crystal, symmetry, system, measured, theory, result
zinc sulphide, "P6_3/mmc, #194", -, "ZnS (sphalerite, F-43m): band gap 3.6 eV (at Γ)", DFT (LDA), theoretical smallest direct gap 2.139 eV
EuGaO3, C2/m, +0.8% uniaxial strain along [100], -, DFT-PBEsol, volume 14 Å³ per atom